Crystal; Case; Method; Remark; Result
am-InGaZnO4; "O atom (neighbours Ga at 1.97 Å (which has 5 O), Zn at 2.11 Å (5 O), In at 2.16 Å (5 O), In at 2.33 Å (4 O); 3.54 Å from the defect) at an O vacancy (charge 0; the missing O was bonded to 2 In, 1 Ga and 1 Zn; nearest metals In at 1.9 Å, Zn at 2.0 Å, Ga at 2.0 Å, In at 2.1 Å and Zn at 3.3 Å), broadened by 1 eV, energy scale aligned to the experimental peak of ZnO"; LAK with a full core hole on r2SCAN geometries; "such values missed their lab check; a learned potential made the glass"; "O K-edge absorption onset at a cross section of 0.25 Mb 531.91 eV; center of mass of the O K-edge XAS spectrum between 528 and 548 eV 538.39 eV; O K-edge XAS peak position (1st of 3 peaks) 534.1 eV; energy of the 2nd of 3 maxima in the oxygen K-edge X-ray absorption spectrum 542.1 eV; hν at O K-edge XAS peak 3 of 3 545.3 eV"
amorphous InGaZnO_x (In/Ga/Zn molar ratio 1/3/2); O atom (neighbours Ga at 1.86 Å (which has 4 O), Ga at 1.87 Å (4 O), Zn at 2.16 Å (4 O), Zn at 2.33 Å (4 O)), defect-free quenched model 2 in its rearranged, lower-energy state, convolved with a 1 eV broadening function, energy axis calibrated on the observed ZnO peak; r2SCAN with a full core hole; "such values missed their lab check; a learned potential made the glass"; "O K-edge absorption onset at a cross section of 0.25 Mb 532.73 eV; center of mass of the O K-edge XAS spectrum between 528 and 548 eV 538.52 eV; O K-edge XAS peak position (1st of 3 peaks) 534.6 eV; energy of the 2nd of 3 maxima in the oxygen K-edge X-ray absorption spectrum 537.2 eV; hν at O K-edge XAS peak 3 of 3 545.7 eV"
amorphous InGaZnO_x (In/Ga/Zn molar ratio 5/1/6); random O atom, pristine structure; LAK with a full core hole on r2SCAN geometries; "such values missed their lab check; a learned potential made the glass"; "mean O K-edge absorption onset over 32 sites (cross-section threshold 0.25 Mb, 1 eV broadening, calibrated to the measured ZnO peak) 531.68 eV; O K-edge XAS leading-edge position at a cross section of 0.25 Mb, minimum over 32 absorbing sites, with 1 eV broadening and energies calibrated to the measured ZnO peak 530.96 eV; photon energy at which the O K-edge absorption cross-section rises to 0.25 Mb (highest of 32 sites, 1 eV broadening, calibrated on the experimental ZnO peak) 532.51 eV; 1σ(E_onset) for O K-edge absorption over 32 sites 0.38 eV; mean O K-edge absorption threshold energy over the 5 sites coordinated to 2 In and 2 Zn (defined at 0.25 Mb, 1 eV broadening, energy axis calibrated on the measured ZnO peak) 531.38 eV; mean O K-edge absorption threshold energy over the 5 sites coordinated to 3 In and 1 Zn (defined at 0.25 Mb, 1 eV broadening, energy axis calibrated on the measured ZnO peak) 531.60 eV"
amorphous InGaZnO_x (In/Ga/Zn molar ratio 1/1/4); O atom (neighbours Zn at 1.90 Å (which has 4 O), Zn at 1.95 Å (4 O), Zn at 2.03 Å (4 O), Zn at 2.07 Å (4 O)), quenched structure 2, no defects, broadening of 1 eV, energy axis shifted so the ZnO peak matches experiment; r2SCAN with a full core hole; "such values missed their lab check; a learned potential made the glass"; "O K-edge absorption onset at a cross section of 0.25 Mb 532.11 eV; center of mass of the O K-edge XAS spectrum between 528 and 548 eV 539.01 eV; O K-edge XAS peak position (1st of 3 peaks) 534.9 eV; energy of the 2nd of 3 maxima in the oxygen K-edge X-ray absorption spectrum 537.0 eV; hν at O K-edge XAS peak 3 of 3 545.2 eV"
amorphous InGaZnO_x (In/Ga/Zn molar ratio 3/1/2); "O atom (neighbours In at 2.06 Å (which has 4 O), In at 2.07 Å (5 O), In at 2.17 Å (5 O); 2.08 Å from the defect) at an O vacancy (charge +2; the missing O was bonded to 2 In and 1 Ga; nearest metals In at 2.3 Å, In at 2.4 Å, Ga at 2.6 Å, Zn at 3.4 Å and Ga at 3.5 Å), broadened by 1 eV, energy scale aligned to the experimental peak of ZnO"; r2SCAN with a full core hole; "such values missed their lab check; a learned potential made the glass"; "O K-edge absorption onset at a cross section of 0.25 Mb 530.54 eV; center of mass of the O K-edge XAS spectrum between 528 and 548 eV 538.35 eV; O K-edge XAS peak position (1st of 3 peaks) 533.4 eV; energy of the 2nd of 3 maxima in the oxygen K-edge X-ray absorption spectrum 536.2 eV; hν at O K-edge XAS peak 3 of 3 539.7 eV"
amorphous InGaZnO_x (In/Ga/Zn molar ratio 1/1/2); O atom (neighbours Zn at 1.94 Å (which has 4 O), Zn at 2.02 Å (4 O), Zn at 2.05 Å (4 O), In at 2.14 Å (6 O)), quenched structure 4, no defects, broadening of 1 eV, energy axis shifted so the ZnO peak matches experiment; r2SCAN with half a core hole; "such values missed their lab check; a learned potential made the glass"; "O K-edge absorption onset at a cross section of 0.25 Mb 532.15 eV; center of mass of the O K-edge XAS spectrum between 528 and 548 eV 538.70 eV; O K-edge XAS peak position (1st of 3 peaks) 534.5 eV; energy of the 2nd of 3 maxima in the oxygen K-edge X-ray absorption spectrum 538.9 eV; hν at O K-edge XAS peak 3 of 3 541.6 eV"
amorphous InGaZnO_x (In/Ga/Zn molar ratio 2/1/2); "O atom (neighbours Ga at 1.79 Å (which has 4 O), Ga at 1.88 Å (3 O), Zn at 2.03 Å (6 O); 2.68 Å from the defect) at an O vacancy (charge 0; the missing O was bonded to 1 In and 2 Ga; nearest metals Ga at 1.2 Å, In at 1.9 Å, Ga at 2.1 Å, Ga at 3.3 Å and Zn at 3.4 Å), broadened by 1 eV, energy scale aligned to the experimental peak of ZnO"; r2SCAN with half a core hole; "such values missed their lab check; a learned potential made the glass; it may ionize in a larger cell"; "O K-edge absorption onset at a cross section of 0.25 Mb 532.45 eV; center of mass of the O K-edge XAS spectrum between 528 and 548 eV 539.11 eV; O K-edge XAS peak position (1st of 2 peaks) 535.2 eV; energy of the 2nd of 2 maxima in the oxygen K-edge X-ray absorption spectrum 542.7 eV"